First-principles data

We ran DD-PBE0 on HSE06 geometries on an indium vacancy (VIn) in cubic In2O3 (charge 0, spin 1/2, on the In site with 6 O at a mean 2.19 Å, about C2 symmetry, nucleus: In with 6 O at 2.10 to 2.31 Å, 4.47 Å from the atom with the most spin, mean of 2 alike) (remark: the isotropic part lacks core polarization) and found that its isotropic part of the ¹¹⁵In hyperfine interaction is -2.26 MHz and its anisotropic ¹¹⁵In hyperfine interaction constant b (A∥ = a + 2b) is 0.14 MHz.
We ran DD-PBE0 on HSE06 geometries on a fluorine–nitrogen defect pair (FO–NO) in monoclinic ZnGaInO4 [P2/m, monoclinic] (Ga and Zn ordered in rows, charge +1, spin 1/2, on the O site with 2 Ga and 2 Zn at a mean 2.03 Å and the O site with 3 In and 1 Zn at a mean 2.12 Å, about Cs symmetry, nucleus: In with 5 O at 2.10 to 2.20 Å and 1 F at 2.30 Å, 3.3 Å from the atom with the most spin) (remark: the isotropic part lacks core polarization) and found that its isotropic part of the ¹¹⁵In hyperfine interaction is -26.4 MHz and its anisotropic ¹¹⁵In hyperfine interaction constant b (A∥ = a + 2b) is 0.37 MHz.
We ran PBEsol on HSE06 geometries on an indium vacancy (VIn) in zincblende InP (charge -2, spin 1/2, about C3v symmetry, nucleus: In with 4 P at 2.51 to 2.59 Å, 4.9 Å from the atom with the most spin, mean of 6 alike) (remark: the isotropic part lacks core polarization) and found that its isotropic part of the ¹¹⁵In hyperfine interaction is -8.64 MHz and its anisotropic ¹¹⁵In hyperfine interaction constant b (A∥ = a + 2b) is 0.17 MHz.